According to HSE06-D3(BJ)//r²SCAN+rVV10, the reaction [C6H6N]* + Mo(C6H6)2 → [C6H6N]Mo(C6H6)* + C6H6 at a full inhibitor layer of aniline (bound by aniline + OH* → C6H6N* + H2O; 4.5 per nm²) on a-Al2O3 (7.2 OH/nm²) (lateral cell area: 1.11 nm²) (remark: not checked against measurements; a higher saddle may lie on the way; a structure isn't fully relaxed; from a constrained structure, not a true saddle; one patch of a glass that a learned potential made; the slab has a lower form) has a transition-state energy referenced to the reactants at infinite separation of 5.02 eV.
At the r²SCAN+rVV10//rev-vdW-DF2 level, the dissociation of adsorbed CH2CH into adsorbed C2H2 and adsorbed H on the Si-terminated (021) surface of C49-TiSi2 (indexed with a < c < b) (remark: the same calculation in rev-vdW-DF2 missed its lab check) shows a reaction barrier measured from the adsorbed reactant of 0.78 eV.
According to ωB97M-V//ωB97X-D3(BJ), the gas-phase dissociative electron attachment e⁻ + InMe2(SiH3) → InMe2⁻ + SiH3 (remark: not checked against measurements) has a thermochemical reaction threshold ΔE(0 K) of 1.48 eV.
At the r²SCAN+rVV10 level, the reaction Hf* + 4 Cl* + CH3CN(g) → Hf vacancy + HfCl4(CH3CN)(g) at a top Hf atom (originally bonded to 4 O and 3 Cl) on chlorinated m-HfO2(-111) with 9.2 Cl/nm² (lateral cell area of 1.31 nm²) (remark: not checked against measurements; includes the strain of a crowded layer; may include a rearrangement of the surface) shows an overall reaction energy per removed atom of 0.75 eV.
According to transition-state theory on optB88-vdW//r²SCAN+rVV10, pentakis(dimethylamido)tantalum adsorbed on a full inhibitor layer of acetic acid (bound by AcOH → C2H3O2* + ½ H2; 6.7 per nm²) on clean copper (111) surface (lateral cell area: 1.48 nm²) (remark: not checked against measurements; with estimated vibrations) has a log10 of the molecular desorption rate constant in s⁻¹ at 150 °C of 11.7.
According to r²SCAN-D4/SMD//B3LYP-D4 with no outer waters, the aqueous equilibrium [Sn(OH)4(H2O)2] + H3PO4 ⇌ [Sn(H2PO4)(OH)3(H2O)2] + H2O (ligand, in any protonation state: phosphate) (remark: not checked against measurements, and ωB97M-V/SMD's mean absolute error on binding constants is 8.1 log units) has a log K value for the reaction at 25 °C of 7.6.
At the r²SCAN+rVV10 level, the band of the antisymmetric N-H stretch of NH2 bonded to Si (one mode per cell) at the reacting site after the step N-H* + SiMe3(NMe2) → N-SiMe3* + HNMe2 on Si(100)-(2×1) surface made up of H–Si–Si–NH2 dimers with all NH2 groups on one side of the row (lateral cell size 1.2 nm²) (remark: not checked against measurements; this method's intensities are noisy on Si and Ge, and weak ones by twofold or more; the product may have lower forms) shows an IR intensity per cell with the field normal to the surface of 2.2 km/mol.
At the HSE06-D3(BJ)//r²SCAN+rVV10 with a CCSD(T) cluster correction level, the etch step (*C)3SiH + NF2(g) → (*C)3Si• + NHF2(g) (NF2• taking H) on 4H-SiC(0001) slab whose top-layer Si atoms are each capped with a single H (periodic slab with a lateral area of 0.98 nm²) (remark: not checked against measurements; on the hexagonally stacked one of this polytype's two terraces) shows an initial-state adsorption energy Ead (negative for binding) of -0.09 eV, a net energy change from isolated reactants to isolated products of 0.70 eV, a ΔE_rxn from isolated reactants to adsorbed products (before desorption) of 0.54 eV and a desorption energy of the gas-phase product of 0.16 eV.
At the rev-vdW-DF2 on r²SCAN+rVV10 geometries level, a single Ag adatom on freestanding graphene with one C vacancy, lattice expanded 4% in both in-plane directions (remark: the same calculation in r2SCAN+rVV10 missed its lab check) shows an E_bind at the most favourable binding site, free-atom reference, positive when bound of 2.68 eV, an energy of the transition state for crossing the sheet, with the free atom as zero of -1.05 eV, an energy change from an adatom on the pristine sheet to the most stable site of -2.50 eV and a transition-state energy for passing through the sheet, relative to an adatom on the pristine sheet of -0.87 eV.
According to PBEsol, the 180° domain wall on (110) in tetragonal PbTiO3 (at +1% biaxial strain across the polar axis) (remark: the same calculation in r2SCAN+rVV10 missed its lab check) has a domain wall width 2ξ from a tanh fit of 2.8 Å.
At the r²SCAN on r²SCAN+rVV10 geometries level, the 180° domain wall on (010) in polar orthorhombic (Pca21) Hf0.750Ce0.250O2 (with the tetragonal pattern kept and the polar layers in register, one random arrangement of 216 sites) (remark: not checked against measurements; the walls aren't all flat) shows an areal energy density of the domain wall of 76 mJ/m².
At the RPBE ΔSCF on r²SCAN+rVV10 geometries level, a surface Ti atom (bonded to 5 N, and to 2 C of the adsorbate; 0.1 Å below the adsorbate-free surface's top heavy atom; one of 2 alike) beside intact adsorbed pyridine on clean TiN(100) (coverage 0.86 × 10¹⁴ cm⁻²) (remark: its lab check passed, but had no case like this) shows a Ti 2p3/2 core-level shift with respect to the substrate line of 0.09 eV.
According to LC-ωPBE-D3(BJ)/SMD//B3LYP-D4, the aqueous cleavage of the In-O bond of In(OH)2(H2O)-OIn(OH)2(H2O) (a cluster model of In2O3) by HBr (3 further explicit waters, etchant at 1 mol/L, its parts already together, a path on which the metal first binds the new group) (remark: this method missed its lab check; includes the metal's uptake of water; the metal may hold too few waters; forms with a further bridge, which can be much lower, were left out) has a Gibbs free energy of the reactant complex relative to the separated reactants at 25 °C of -81.1 kJ/mol, a ΔG‡(TS1) vs. separated reactants (In–Br formation, 25 °C) of -74.0 kJ/mol, a relative free energy of TS2 at 25 °C (In-O cleavage, separated reactants taken as zero) of -82.1 kJ/mol and a free energy of the product complex with respect to the isolated reactants at 25 °C of -90.1 kJ/mol.
At the HSE06 level, interstitial Mo in alpha-SnO in P4/nmm shows a r_min(Mo–O), charge state q = +2 of 1.96 Å, a r_min(Mo–O), charge state q = +1 of 2.06 Å and a r_min(Mo–O), charge state q = 0 of 2.05 Å.
According to PBE0-D3(BJ)/SMD//B3LYP-D4 with 12 explicit outer waters, the conversion of aqueous [Mn(HO2)2(H2O)4]⁺ and HO2⁻ into dissolved [Mn(HO2)2(H2O2)(OH)(H2O)2] plus H2O (ligand, in any protonation state: peroxide) (remark: the same calculation in ωB97M-V/SMD missed its lab check; the method's mean absolute error on like measurements is 2.2 log units) has a log K for binding at 25 °C of 5.3.
At the harmonic transition-state theory on rev-vdW-DF2 level, the NH2* + O* -> NH* + OH* step on the Si-terminated NbSi2(10-12) slab (remark: this method missed its lab check on barriers; the surface itself rearranges; the barrier may be too low, as DFT didn't follow the whole path) shows a log10 of the forward rate constant in s⁻¹ at 200 °C, per site at unit coverages of 1.1, a log10 of the forward rate constant in s⁻¹ at 300 °C, per site at unit coverages of 3.1, a log10 of the forward rate constant in s⁻¹ at 400 °C, per site at unit coverages of 4.6 and a log10 of the reverse rate constant in s⁻¹ at 300 °C, per site at unit coverages of 6.7.
At the HSE06 (relaxed in HSE06) + transition-state theory with r²SCAN prefactors level, an O vacancy holding two H in amorphous Ga-Zn oxide (Ga:Zn = 1:1) (average over sites) (remark: a learned potential made the glass; not checked against measurements) shows a common logarithm of the jump frequency in s⁻¹ for the lowest-barrier H migration step among metal cations, charge state 0, at 100 °C of -0.3, a common logarithm of the jump frequency in s⁻¹ for the lowest-barrier H migration step among metal cations, charge state 0, at 250 °C of 3.6 and a common logarithm of the jump frequency in s⁻¹ for the lowest-barrier H migration step among metal cations, charge state 0, at 400 °C of 5.8.
At the LDA level, rutile TiO2 with 3 Ga for Ti and 3 Ta for Ti in 8 formula units (one quasi-random cell, stress-free, space group Imm2, the ideal rutile cell's axes a ≤ b, single domain at 0 K and fixed strain) (remark: the same calculation in r2SCAN+rVV10 missed its lab check; undoped rutile TiO2 comes out much too soft) shows a minimum principal static relative permittivity of 31.1, an intermediate principal static relative permittivity of 41.5 and a largest principal component of the total (electronic + ionic) static dielectric tensor of 60.8.
At the harmonic transition-state theory on RPBE//rev-vdW-DF2 level, Al(CH3)2(a) + MoO2Cl2(a) → Al(CH3)2Cl(a) + MoO2Cl(a) on a Mo(321) surface (remark: the barrier may be too low, as DFT didn't follow the whole path; a much lower path may exist) shows a log10 of the forward rate constant in s⁻¹ at 200 °C, per site at unit coverages of -5.8, a log10 of the forward rate constant in s⁻¹ at 300 °C, per site at unit coverages of -2.5, a log10 of the forward rate constant in s⁻¹ at 400 °C, per site at unit coverages of -0.2 and a log10 of the reverse rate constant in s⁻¹ at 300 °C, per site at unit coverages of 0.4.
At the LDA level, orthorhombic antipolar ZrO2 (space group No. 61, Pbca) containing gadolinium on 6.25% of its cation sites and charge-balancing oxygen vacancies on 1.56% of its O sites (+2% biaxial strain relative to the polar phase's (001) plane, lowest-energy orientation for this phase, one Zr30Gd2O63 SQS cell) (remark: not checked against measurements; 4f levels left out) shows a calculated energy band gap (counting any defect levels) of 3.40 eV.
According to scalar-relativistic PBE0, a single gas-phase pair of neutral Sr and Pt atoms (lowest electronic state found, relative to the separated-atom limit) (remark: not checked against measurements) has a pair potential V(r) at r = 0.35 Å of 10034.4 eV, a pair potential V(r) at r = 0.4 Å of 6912.2 eV, a pair potential V(r) at r = 0.45 Å of 4858.5 eV, a pair potential V(r) at r = 0.5 Å of 3443.0 eV, a pair potential V(r) at r = 0.6 Å of 1840.7 eV and a pair potential V(r) at r = 0.7 Å of 1065.3 eV.
According to ωB97M-V//ωB97X-D3(BJ), the gas-phase dissociation GeF4(thf)⁺ (in loosely held pieces) → GeF3(thf)⁺ + F (thf: tetrahydrofuran) (remark: not checked against measurements) has a ΔE_diss(0 K) of 2.25 eV.
At the a mean-field microkinetic model on rev-vdW-DF2 (worse than guessing on published processes) level, the thermal ALD cycle RuO4 / purge / CH3OH / purge for Ru on Ru(10-15) (doses: 10 Pa for 2 s then 100 Pa for 10 s, with 5 s purges) (remark: this model missed its lab check; every site acts as a step edge in the model; no growth of Ru, with solid RuO2 favoured; that may be false, as this functional puts deposition too far uphill; the precursor alone deposits more if its residues can form a compound) shows a net growth per cycle (GPC) of Ru at 400 °C of 0.079 atoms/nm².
According to ωB97X-D3(BJ), the reactant complex for gas-phase oxidative addition of SiH2Cl2 to CuI to give Cu(SiH2Cl)ClI (spin-zero state) has a Si-Cl internuclear distance for the bond broken in going from reactants to products of 2.11 Å, a MBO(Si–Cl) for the bond broken during the reaction of 0.92, a d(Cu–Si) for the bond formed by the reaction of 2.89 Å, a Mayer bond order for the copper–silicon bond established in the course of the reaction of 0.09, a d(Cu–Cl) for the bond formed by the reaction of 2.24 Å and a Mayer bond order for the copper–chlorine bond established in the course of the reaction of 0.48.
At the PBEsol level, Au self-diffusion along the Σ11 (113)[1-10] symmetric tilt grain boundary in fcc Au (remark: the same calculation in r2SCAN missed its lab check) shows an Au vacancy migration energy along [1-10] of 0.20 eV and an Au vacancy migration energy along [33-2] of 0.58 eV.
At the HSE06 level, a Hf atom (bonded to 7 O at 2.05 to 2.23 Å; 6.3 Å into the monoclinic HfO2 from the interface) in a stack of monoclinic HfO2(001) slab supported on non-crystalline SiO2 (remark: one small model of the interface) shows an IAO atomic charge of hafnium in the electronic ground state of 1.54 e.
According to HISS, F-decorated O vacancy near the interface of amorphous SiO2 on amorphous InGaZnO4 (d_int = 1.2 Å (in a-InGaZnO4, from interface #2)) (remark: one site in one model; includes a wider rearrangement of the stack; a lower structure may be missing; not checked against measurements) has an energy change on passivation, atoms exchanged with F2 molecules, Fermi level at midgap of amorphous InGaZnO4 (negative if exothermic) of -3.81 eV and a reaction energy of passivation by HF with release of 1/2 H2, Fermi level at midgap of amorphous InGaZnO4 (negative = exothermic) of -0.77 eV.
According to HSE06, V_O plus 2 N replacing 2 neighboring O, near the a-Al2O3/a-InGaZnO4 heterointerface (d_int = 1.2 Å (in a-Al2O3, from interface #1)) (remark: one site in one model; includes a wider rearrangement of the stack; a lower structure may be missing; the defect moves or rebonds away from this site; not checked against measurements) has a passivation energy E_pass with N2 and O2 molecules as atom reservoirs, negative for exothermic, at mid-gap EF of amorphous InGaZnO4 of 9.44 eV.
At the PBEsol level, epitaxial Pt strained to the in-plane lattice of Zr(0001) (remark: the same calculation in r2SCAN+rVV10 missed its lab check on wetting; the program warned about an electronic state) shows a binding energy per atom of the first monolayer relative to free atoms (positive = bound) of 7.44 eV.
At the r²SCAN level, an extra Cu atom in amorphous TiSi (relaxed from the largest voids, mean over sites) (remark: a learned potential made the glass) shows a Cu Bader charge at the local minimum of -0.71 e, a Bader volume of Cu at rest of 14.1 Å³, an on-site magnetic moment of copper in its relaxed configuration of 0.0 Bohr magnetons and an equilibrium distance between Cu and the closest atom of 2.25 Å.
At the rev-vdW-DF2//r²SCAN+rVV10 level, the reaction MoOCl4 → MoCl4* + O* on disordered RuO2 layer on Ru(0001), with 3.8 OH per nm² (a model of ruthenium's native oxide) (1.57 nm² cell) (remark: r2SCAN+rVV10 missed its lab check on barriers; its electronic state is in doubt; one patch of a glass that a learned potential made; the reference surface relaxed to a lower form; the surface rearranged as it relaxed) shows a transition-state energy referenced to the reactants at infinite separation of -1.01 eV.
At the HSE06 level, polar orthorhombic (Pca21) Hf0.5Zr0.5O2 with Nd on 12.5% of the cation sites and compensating vacancies on 3.12% of the O sites (stress-free, one quasi-random Hf14Zr14Nd4O62 cell) (remark: not checked against measurements) shows a VRH bulk modulus of 189 GPa and a shear modulus (Voigt–Reuss–Hill average) of 86 GPa.